Crystal  Space group  Theory  Calculated bandgap energy [eV]
Cl₇NbSn  Cm  HSE06  2.10